| Crystal | Case | Theory | Cu 2p3/2 core-level binding energy (CLBE, Fermi-level reference, aligned to one measured peak) [eV] | XPS chemical shift of Cu 2p3/2 from the substrate component [eV] |
|---|---|---|---|---|
| pristine Cu(111) | surface Cu atom (bonded to 9 Cu, and to O of the adsorbate; 0.1 Å above the adsorbate-free surface's top heavy atom; one of 3 alike) beside adsorbed atomic O, coverage 1.14 per nm² | PBEsol ΔSCF on r2SCAN+rVV10 geometries | 932.43 | -0.38 |